Computed values

With HSE06 ΔSCF on r2SCAN geometries, we obtain for Si on Hf's site next to interstitial Li in monoclinic HfO2 [P21/c] (charge +1, atom: O with 1 Si at 1.80 Å, 1 Li at 1.99 Å and 2 Hf at 2.30 to 2.34 Å, 1.8 Å from the defect) (remark: such values missed their lab check) an O 1s XPS chemical shift vs. the equivalent site in the defect-free crystal of 0.55 eV and an O 1s core-level binding energy shift relative to the average over O sites in the perfect crystal of 0.29 eV. With r2SCAN+rVV10, we obtain for the ligand transfer F* + Si(CH3)3(OCH3) → OCH3* + SiF(CH3)3, which hands OCH3 to a top Li atom (originally bonded to 5 F) on (100) surface of LiF (1.18 nm² cell) (remark: this method missed its lab check on barriers; a lower path may exist; a surface atom is also pulled from its site; the product has a lower form) a highest overall barrier between any state and a later state, with the desorption step counted of 3.18 eV. Calculations on the removal of one surface atom as GeCl(g) on germanium (110), monolayer hydrogen-terminated (one H per top Ge atom), after 8.8 H per nm² are replaced by chlorine (1.36 nm² cell) with r2SCAN+rVV10 (remark: not checked against measurements; an upper bound) yield a lowest removal energy found among the sites, with any ligands supplied by the surface of 3.73 eV. With HISS, we obtain for a missing Ga atom paired with a C-for-As substitution (v(Ga)–C(As)) in zincblende GaAs (net spin 2 μB at charge -2 and 1 μB at charge -3) (remark: the pair isn't bound at some charges) a mass-weighted displacement ΔQ between charge states -2 and -3 of 3.98 amu^½ Å and a maximum atomic displacement between charge states -2 and -3 of 0.32 Å. Calculations on an O atom (bonded to 2 In and 1 Ga; 3.89 Å from the defect) at an O vacancy holding two H (charge +2; as one H on metal and a hydroxyl; the missing O was bonded to 1 In and 2 Ga; nearest metals Ga at 1.9 Å, In at 1.9 Å, Ga at 3.1 Å, Ga at 3.2 Å and Ga at 3.6 Å) in amorphous oxide with a metal composition of In:Ga:Zn = 2:3:1 with LAK on r2SCAN geometries (remark: such values missed their lab check; a learned potential made the glass; includes a lasting rearrangement of the glass) yield an electric quadrupole coupling constant C_Q of the O-17 nucleus of 4.45 MHz. With r2SCAN+rVV10, we obtain for the band of the O-H stretch of OH bonded to Hf and two Zr (one mode per cell) at the reacting site before the step O-H* + O-HfCl3* → (O)2HfCl2* + HCl (earlier: HfCl4 binds at O-H and loses Cl as HCl) on hydroxylated monoclinic ZrO2(-111), with 4.5 bridging OH per nm² (1.3 nm² cell) (remark: such values missed their lab check in r2SCAN+rVV10) a band position (harmonic approximation) of 3721 1/cm, a ν_anh (Morse estimate) of 3534 1/cm and a harmonic wavenumber after deuteration (H → D) of 2707 1/cm. With HSE06 on r2SCAN geometries, we obtain for an O atom (bonded to 3 Ga and 1 Zn; 2.77 Å from the defect) at an O vacancy (charge 0; the missing O was bonded to 3 Ga; nearest metals Ga at 1.4 Å, Ga at 1.6 Å, Ga at 2.0 Å, Ga at 2.8 Å and Zn at 3.1 Å) in a-Ga-Zn-O (cation ratio Ga:Zn = 5:1) (remark: such values missed their lab check; a learned potential made the glass; the sign means little, as η is near 1) an electric quadrupole coupling constant C_Q of the O-17 nucleus of -3.38 MHz. Calculations on an added oxygen atom in amorphous Ru₅₀Zr₅₀ (in one cell, at the highest saddle of the easiest endless path, with nearby atoms Zr 2.04, Zr 2.04, Ru 2.06 Å away, without zero-point energy) with DFT (r2SCAN) (remark: not checked against measurements; for H in metallic glasses such barriers are mostly above the measured ones; a learned potential made the glass) yield an activation energy for permeation per atom relative to triplet O₂ gas of -2.87 eV. With r2SCAN+rVV10, we obtain for polar orthorhombic (Pca21) ZrO₂ with Ga on 6.25% of the cation sites and compensating vacancies on 1.56% of the O sites (clamped to the polar phase's (111) plane at -1% biaxial strain, in its own lowest orientation, one quasi-random Zr30Ga2O63 cell) (remark: the best-oriented polar phase is strongly distorted) an effective coordination of Ga atoms of 4.3, a mean interatomic distance from Ga to its bonded neighbors of 1.908 Å, an effective coordination of Zr atoms of 6.5, a mean interatomic distance from Zr to its bonded neighbors of 2.133 Å, an effective coordination of O atoms of 3.2 and a mean interatomic distance from O to its bonded neighbors of 2.119 Å. With optB86b-vdW, we obtain for a bilayer of GaSe-type Ga2SSe (S-Ga-Ga-Se from the bottom) on GaS sliding from AbbA BaaB to AbbA CbbC stacking (sites lettered from the bottom, anions in capitals, strained to a common lattice) (remark: not checked against measurements; sensitive to the choice of valence shells) an interlayer binding energy (in AbbA CbbC stacking) of 19.01 meV/Å², a sliding barrier out of AbbA CbbC stacking of 15.16 meV per unit cell, a sliding barrier per area (out of AbbA CbbC stacking) of 1.324 meV/Å², a sliding barrier out of AbbA BaaB stacking of 13.20 meV per unit cell and a peak interlayer shear stress (out of AbbA CbbC stacking) of 321 MPa. With ωB97M-V/SMD//B3LYP-D4, we obtain for Si(OH)₃–Ge(SiH₃)₃ + H2O (aqueous Si–Ge cleavage, SiGe cluster model) (3 further explicit waters, in pure water, associative path) (remark: this method missed its lab check) a ΔEel(separated reactants → product complex) of -117.5 kJ/mol. With r2SCAN+rVV10, we obtain for a B atom (bonded to 3 H, and to O of the surface) of intact adsorbed BH3 on bare (0001) surface of α-Al₂O₃ (coverage 0.73 per nm²) a shortest B–H bond of 1.19 Å, a longest B–H bond of 1.32 Å, an adsorbate–substrate bond distance d(B–O) of 1.56 Å and a z − z(top heavy atom of the adsorbate-free surface) of 1.5 Å.